First-principles data

## PbHgKCs (Ama2)
LDA results
remark: doubtful: it includes the strain energy of another functional's geometry
heat of formation: -0.26 eV atom⁻¹

## TaTlF6 (R-3m)
OFR2 results
remark: doubtful: it includes the strain energy of another functional's geometry
heat of formation: -2.87 eV atom⁻¹